First-principles data

Ba3Pd2Pt7 [R-3m] | r²SCAN | absorption of a small sphere in water (400 to 700 nm) 16 μm²/μm³ | absorption of a small sphere in water (700 to 1350 nm) 4.9 μm²/μm³
PdBr3F [C2/m] | r²SCAN | absorption of a small sphere in water (400 to 700 nm) 30 μm²/μm³ | absorption of a small sphere in water (700 to 1350 nm) 6.1 μm²/μm³
bismuth antimonide [Imm2] | r²SCAN+rVV10 | absorption of a small sphere in water (400 to 700 nm) 5.8 μm²/μm³ | absorption of a small sphere in water (700 to 1350 nm) 1.5 μm²/μm³
Zr-Ni-Pd-Zn compound Zr3NiPd2Zn3 [P-62m] | r²SCAN | absorption of a small sphere in water (400 to 700 nm) 15 μm²/μm³ | absorption of a small sphere in water (700 to 1350 nm) 5.1 μm²/μm³
Fe2VGa [Fm-3m] | r²SCAN | absorption of a small sphere in water (400 to 700 nm) 10 μm²/μm³ | absorption of a small sphere in water (700 to 1350 nm) 4.1 μm²/μm³
TaNb14Sb [P4/mmm] | r²SCAN | absorption of a small sphere in water (400 to 700 nm) 13 μm²/μm³ | absorption of a small sphere in water (700 to 1350 nm) 3.9 μm²/μm³
LaRhPdSb2 [P4/nmm] | r²SCAN | absorption of a small sphere in water (400 to 700 nm) 18 μm²/μm³ | absorption of a small sphere in water (700 to 1350 nm) 8.9 μm²/μm³
Li-Hg-Al compound Li8HgAl2 [R-3m] | r²SCAN | absorption of a small sphere in water (400 to 700 nm) 36 μm²/μm³ | absorption of a small sphere in water (700 to 1350 nm) 2.7 μm²/μm³
Ta-W-Mo compound Ta2WMo6 [C2/m] | r²SCAN | absorption of a small sphere in water (400 to 700 nm) 10 μm²/μm³ | absorption of a small sphere in water (700 to 1350 nm) 3.9 μm²/μm³
lanthanum copper silicide La2Cu3Si5 [Ibam] | r²SCAN | absorption of a small sphere in water (400 to 700 nm) 13 μm²/μm³ | absorption of a small sphere in water (700 to 1350 nm) 4.3 μm²/μm³
Ag2SbSe2S [Cmc21] | r²SCAN+rVV10 | absorption of a small sphere in water (400 to 700 nm) 6.0 μm²/μm³ | absorption of a small sphere in water (700 to 1350 nm) 13 μm²/μm³
Mg-Pd compound Mg2Pd3 [C2/m] | r²SCAN | absorption of a small sphere in water (400 to 700 nm) 21 μm²/μm³ | absorption of a small sphere in water (700 to 1350 nm) 4.7 μm²/μm³